Simulation summary

| Formula | Symmetry | System | Theory | Remark | Highest Γ-point phonon frequency [cm-1] | experiment |
|---|---|---|---|---|---|---|
| R-niobium pentoxide | No. 12 | -2% [001] uniaxial strain | HSE | without LO-TO splitting | 833 | unstrained Nb2O5 (N, C2/m): highest zone-centre phonon 995 cm⁻¹ (298 K) |
| 1T-niobium diselenide | No. 164 | +1.5% [1-100] uniaxial strain | GFN1-xTB (tight binding) | without LO-TO splitting | 271 | - |